Calculated properties

Sr3Ru(CN)4 (P-1) by r2SCAN+rVV10 => low-frequency dielectric constant 15.5